DFT results

When Ho2Ir2Si in C2/c is calculated with r²SCAN, from the Fermi surface, the average plasma frequency is 2.88 eV.
We ran r²SCAN+rVV10 on the (0001) surface of BaMg5Sb4 in P-3m1 and found that its IP is 4.26 eV.
We ran r²SCAN+rVV10 on BiTeS₃ in P2₁/m, #11 and found that its total magnetic moment per atom is 0.00 μB per atom.
We ran r²SCAN on Heusler SnCuNi₂ and found that its total magnetic moment per atom is 0.00 μB per atom.